[SevenNet-l3i5 (machine-learned potential)] Co2NiGe2 (space group R3m, #160), -1.6% [11-20] uniaxial strain: minimum optical phonon frequency ω_min at the Γ point (imaginary modes negative) = 128.8 cm⁻¹
[SevenNet-0 (machine-learned potential)] CaAs2 (space group Cmcm) (remark: doubtful: it relaxed to a cell whose proportions differ from the given one's by over 8%): V/N = 23.1 Å³ per atom
[BLYP] Y6C2NO3 (space group C2/m, #12): formation enthalpy = -2.27 eV atom⁻¹
[DFT (r2SCAN)] HfPbO4 (space group I41/a): static dielectric constant κ = 116.9
[WC] CsRbK2Cl4 (space group P2/m, #10): computed band gap = 5.17 eV
[PBEsol+DMFT] V2ZrS5Te (space group P3m1, #156), lattice fixed to that of V2MoS5Te: maximum long-time d-shell magnetic moment in the paramagnetic phase = 0.643 μ_B, largest instantaneous d-shell magnetic moment = 1.910 μ_B, effective mass enhancement = 1.538
[rVV10] CuC2N3 (space group Cmcm, #63): V/N = 13.3 Å³ per atom
[DFT-PBEsol] LaRu2GeSi (space group I4mm, #107): resistivity ρ at 300 K = 16.3 micro-ohm cm
[HSE06+BSE] ScAlCO (space group P63mc), +1.6% uniaxial strain along [1-100], other dimensions held: binding energy Eb of the lowest-energy direct exciton = 0.311 eV, real part of the complex refractive index at 589 nm with excitonic effects = 3.027
[HSE06+D3] RuO4 (space group C2/c, #15), under 1.5 GPa: computed direct band gap = 3.808 eV
[SevenNet-0 (machine-learned potential)] Ta2CrIr (space group P4/mmm, #123): formation enthalpy = -0.43 eV atom⁻¹
[hybrid DFT (HSE06)] SrZn2GaSn (space group Imm2, #44): formation enthalpy = -0.35 eV atom⁻¹
[hybrid DFT (HSE06)] CdIn2O4 (space group P-42m): computed direct band gap = 2.172 eV
[DFT (r2SCAN)] TiTa5 (space group C2/m, #12): minimum optical phonon frequency ω_min at the Γ point (imaginary modes negative) = 76.14 cm⁻¹
[hybrid DFT (HSE06)] In2Al2GaP4As (space group Imm2, #44): computed band gap = 2.04 eV
[DFT (r2SCAN)] AlGa2PAs2 (space group I-4m2, #119), +2% [100] uniaxial strain: V/N = 22.2 Å³ per atom